Formula, Symmetry, Case, Functional, Remark, Result
Ge₇Si₅C₂, R3m, "substitutional gallium on the germanium site (site 7 of 7), 1 in every 21 substituted", DFT (PBEsol), -, density of states within about 0.4 eV of the Fermi energy 0.122 states/eV per atom
HfCuAl₂, P4/mmm, "neutral hafnium vacancy defect, simulation box of 32 atoms", SG4, -, density of states within about 0.4 eV of the Fermi energy 0.417 states/eV per atom
Mo₃Ge₂Si₄, I4/mmm, -, SG4, -, density of states within about 0.4 eV of the Fermi energy 0.164 states/eV per atom; isotropic shear modulus μ (Hill approximation) 178.9 GPa; E_VRH 418.0 GPa; single-crystal elastic constant C11 396.3 GPa; single-crystal elastic constant C12 121.3 GPa; single-crystal elastic constant C13 94.80 GPa
Sc6ZnBi2, P-62m, "neutral Zn-on-Bi antisite, 27-atom cell", mBEEF, -, density of states within about 0.4 eV of the Fermi energy 1.255 states/eV per atom
OsSi, Pm3̄m, "substitutional ruthenium on the osmium site, 1 in every 16 substituted", HSE06 hybrid DFT, -, density of states within about 0.4 eV of the Fermi energy 0.104 states/eV per atom
TaW₃S₇Te, P1, "substitutional chlorine on the sulfur site (site 3 of 7), 1 in every 14 substituted", HSE06+D3(BJ), -, density of states within about 0.4 eV of the Fermi energy 0.158 states/eV per atom
Cu₅Si₂S₇, C2, "neutral interstitial nitrogen atom, simulation box of 28 atoms", DFT (PBEsol), doubtful: it relaxed to a cell whose proportions differ from the given one's by over 8%, density of states within about 0.4 eV of the Fermi energy 0.352 states/eV per atom
Au2AgIn2Sn, P-4m2, "Zn substituting for Au, 1 in 8", OFR2, -, density of states within about 0.4 eV of the Fermi energy 0.354 states/eV per atom